First-principles data

DFT-HSE06 gives Ag₃Ga₂AlSeS₅ [P1] a calculated band gap of 2.41 eV.